Simulation summary

compound & space group & case & functional & remark & formation energy with the Fermi level at midgap [eV] \\
\hline
olivine-type calcium thiosilicate & - & Pm-on-Ca substitution (PmCa), 4c site (0.23, 0.25, 0.48), most favorable growth conditions for this defect & r2SCAN with HSE06 band edges & further charges may be stable & 0.17 \\
monoclinic Bi₁₀O₁₂(SeO₄)₃ & C2, no. 5 & Bi vacancy (VBi), Wyckoff 4c, x = 0.24, y = 0.5, z = 0.82, at equilibrium with the competing phases the host would decompose into & r2SCAN with HSE06 band edges & - & 1.09 \\
1T-zirconium diselenide & P-3m1, no. 164 & H interstitial (Hᵢ), at the chemical potential limit most favorable to the defect & r2SCAN+rVV10 with HSE06 band edges & - & 1.28 \\
monoclinic zirconium molybdate & C2/m, no. 12 & F-on-O substitution (FO), most favourable growth environment for this defect, position 4i, (x, y, z) = (0.39, 0, 0.63) & r2SCAN+rVV10 with HSE06 band edges & further charges may be stable & -0.26 \\